DFT results

Ag2PdCoF6 (space group #2) was studied in HSEsol, where its magnetic moment equals 0.30 μB per atom.

A (100)-oriented surface of Pt2AuGa2 (space group #127) (film 3.7 angstroms in thickness) was studied in r2SCAN+D3(BJ)-ATM, where its DOS within ~0.2 eV of EF equals 0.409 states/eV per atom.

Pt substituting for Ag (6-fold site) in LaAg5 (space group P6/mmm) (1 in 30) was studied in DFT (PBEsol), where its DOS within ~0.4 eV of EF equals 0.592 states/eV per atom.

Sr4Pt2Cd6Al7Ga (space group #121) was studied in PET-MAD-S 1.6 (machine-learned potential), where its arithmetic mean of the Voigt and Reuss shear moduli equals 23.31 GPa, its Hill-averaged Young's modulus equals 61.71 GPa, its highest Γ-point phonon frequency of the simulation cell equals 314.7 cm-1, its ΔH_mix relative to Sr2PtCd3Ga4 (P-4m2) and Sr2PtCd3Al4 (P-4m2) equals -1.070 meV/atom, its Hill-averaged Poisson ratio equals 0.324 and its speed of sound (longitudinal, polycrystalline) equals 3.835 km s⁻¹.

Ni7Cu3 (space group C2/m) was studied in DFT (r2SCAN), where its average volume per atom equals 10.7 A^3/atom.

Within vdW-DF3-opt2, Si3C2Ge (space group #8) is found to have a DOS within ~0.2 eV of EF of 0.181 states/eV per atom.

An atomically thin sheet of Ca2SCl2 (space group #166) (2 ML) was studied in r2SCAN+D3(BJ), where its calculated bandgap equals 4.17 eV.

TiNb2Si6 (space group #21) was studied in DFT (PBEsol), where its average volume per atom equals 14.2 A^3/atom.

A neutral Mg-on-In antisite in Mg2NbIn (space group P4/mmm) (32-atom cell, from the pure elements) was studied in hybrid DFT (HSE06) (remark: doubtful: it includes the strain energy of another functional's geometry), where its E_f equals 0.89 eV.

SrCaRuCuO6 (space group #146) was studied in hybrid DFT (HSE06) (remark: doubtful), where its magnetic moment equals 0.10 μB per atom.

Neutral Sb_Cu (site 2 of 3) in Sr2Cu4AsSb3 (space group #115) (30 atoms per supercell, pure elements as reference) was studied in SevenNet-l3i5 (machine-learned potential), where its E_f equals 1.25 eV.

Nb substituting for Ta in TaCl4 (space group C2/m) (1 in 12) was studied in r2SCAN+D3(BJ), where its substitutional energy equals 0.05 eV.

Nb_Ti in Zr3Ti3Ge2P (space group #189) (1 in every 9 substituted) was studied in PET-OMAD-S (machine-learned potential), where its substitutional energy equals 0.36 eV.

Sb_Te (site 2 of 7) in W4STe7 (space group #8) (1 in every 14 substituted) was studied in hybrid DFT (HSE06) (remark: doubtful: it includes the strain energy of another functional's geometry), where its substitutional energy equals 1.33 eV.

Within DFT (PBEsol), RbLaTl2Br6 (space group R3) is found to have a calculated width of the largest electronic gap close to EF of 3.309 eV and a calculated highest occupied to lowest unoccupied eigenvalue gap of 3.309 eV.

Within DFT-LDA, a (110)-oriented surface of half-Heusler LiGaSi (film 22.6 angstroms in thickness) is found to have a γ_surf of 1.12 J m-2.

A (001) slab of Li2CuSn2 (approx. thickness 10 Å, In instead of the outermost Li) was studied in SCAN+rVV10 (remark: doubtful), where its DOS within ~0.2 eV of EF equals 0.410 states/eV per atom.

Within DFT (PBEsol), Na2LiRhH6 (space group Fm-3m) is found to have a calculated bandgap of 2.97 eV.

Within PET-MAD-S 1.6 (machine-learned potential), V8Mo3 (space group #12) is found to have a formation enthalpy of -0.12 eV/atom.

Within optB86b-vdW, an atomically thin sheet of Bi3Sb3S2Te7 (space group #1) (1L nanosheet) is found to have a hole eff. mass (directional harmonic avg.) of 0.618 mₑ.

Within hybrid DFT (HSE06), a (100)-oriented surface of Co2AgCu (space group #139) (film 5.3 angstroms in thickness) (remark: doubtful: it includes the strain energy of another functional's geometry) is found to have a γ_surf of 1.12 J m-2.

Within DFT (PBEsol), Cu_Mg (site 2 of 2) in MgTiSiO5 (space group #1) (1 in every 4 substituted) is found to have a lattice parameter a of 5.135 Å, a lattice constant b of 5.369 Å, a c of 7.019 Å, an average distance from the dopant site to its 5 nearest neighbors of 2.084 Å and a relative change in volume per atom of -0.154 %.

Neutral Ar_i in CdIn2GeN4 (space group #121) (32 atoms per supercell, pure elements as reference) was studied in hybrid DFT (HSE06) (remark: doubtful: it includes the strain energy of another functional's geometry), where its E_f equals 8.13 eV.

S_O (next to 1 Hf and 2 Sn) in HfSn2GeO8 (space group #115) (1 in every 16 substituted) was studied in hybrid DFT (HSE06), where its calculated width of the largest electronic gap close to EF equals 2.704 eV and its calculated highest occupied to lowest unoccupied eigenvalue gap equals 2.704 eV.